DFT results

Calculations on O on Ge's site in diamond-cubic Ge (Fd-3m) (charge -1, 1 unpaired electron, O relaxed off the site, like an interstitial beside a vacancy) with GGA-PBEsol (remark: from a small supercell, whose images affect the defect strongly; the host's gap nearly or wholly closes in this functional; rough, as an atom is too loosely held to be harmonic; the force constants are rough; sensitive to a small gap between the defect's levels) yield a stretching force constant between O and Ge (the 2 nearest Ge among the neighbors of O and of its starting site) of 9.7 eV/Å², a stretching force constant between O and Ge (the 3rd nearest Ge among the neighbors of O and of its starting site) of -0.4 eV/Å² and a stretching force constant between O and Ge (the 4th nearest Ge among the neighbors of O and of its starting site) of 0.2 eV/Å².